Calculated properties

Q: What does DFT-PBEsol give for Hf2Ti2Ru in R-3m?
A: The incompressibility is 144 GPa.

Task: estimate the DFT-HSE06 result for VRuGe in P-6m2.
Answer: incompressibility 234 GPa

Task: estimate the r²SCAN+rVV10 result for MoW3Se8 in P-6m2.
Answer: V/N 22.6 A^3/atom

Task: estimate the EAM (force field) result for TaAu5 in C2/m ((001) biaxial strain, ε = +3%) (remark: doubtful: it relaxed to a cell whose proportions differ from the given one's by over 8%).
Answer: V/N 17.9 A^3/atom